DFT results

Q: What does r2SCAN give for Mn2AuN [No. 166] (remark: doubtful: it includes the strain energy of another functional's geometry)?
A: The formation energy from the elements is -0.25 eV atom⁻¹.

Task: estimate the TM result for the (110) surface of MgScCu2 [Fm-3m] (4.5 Å film) (remark: doubtful: it includes the strain energy of another functional's geometry).
Answer: γ_surf 1.51 J/m^2